Calculated properties

| Crystal | Space group | System | Method | Remark | Lowest optical phonon at the zone centre (negative if imaginary) [cm⁻¹] |
|---|---|---|---|---|---|
| rubidium actinium bismuth sulfide Rb2AcBiS4 | P2/m | under 4 GPa pressure | r2SCAN | - | 27.93 |
| W$_2$Ru$_3$Al | P4/mmm | - | PBEsol | - | 90.69 |
| AlAsO$_4$ (aluminum orthoarsenate) | F$\bar{4}$3m | - | PBE0-1/3 | - | -102.9 |
| Si$_5$C$_3$ | R3m | -2% axial strain in the [0001] direction | non-SCC DFTB (tight binding) | doubtful: it relaxed to a cell whose proportions differ from the given one's by over 8% | 115.9 |